DFT results

Task: estimate the PBEsol on HSE06 geometries result for a Cl-for-O substitution neighboring a Ge-for-Al substitution in alpha-Al$_2$O$_3$ (charge -1, spin 1/2, about C1 symmetry, nucleus: Ge with 3 O at 2.01 to 2.10 Å and 1 Cl at 2.65 Å, part of the defect and with the most spin) (remark: the isotropic part lacks core polarization).
Answer: ⁷³Ge Fermi contact hyperfine interaction -9.11 MHz and ⁷³Ge axial hyperfine parameter b (defined by A∥ = a + 2b) -40.3 MHz

Task: estimate the r²SCAN+rVV10//rev-vdW-DF2 result for the reaction Al(Me-amd)* → Al* + Me-amd* on Al-terminated Ni2Al3(10-11) (Me-amd: N,N'-dimethylacetamidinate) (remark: the same calculation in rev-vdW-DF2 missed its lab check).
Answer: activation barrier relative to the adsorbed reactant 0.81 eV

Q: What does DFT-r2SCAN give for F at the Σ13 (431)[-111] symmetric tilt grain boundary in fcc Cu (most stable site, one solute atom per 0.98 nm²)?
A: The closest F-Cu separation at the solute atom is 2.06 angstrom, the QTAIM charge of the F solute is -0.78 e and the Voronoi volume of the F solute is 11.8 Å^3.

Task: estimate the DFT-PBEsol result for anatase TiO2 with 3 Ta for Ti and 1 Li for Ti in 16 formula units (lowest arrangement found, stress-free, space group Pmm2, the ideal anatase cell's axes a ≤ b) (remark: not checked against measurements; the cell is polar, so this may be a frozen ferroelectric's response; includes local shifts around the defects).
Answer: polarization P from ionic displacements and formal charges 2.5 μC cm⁻²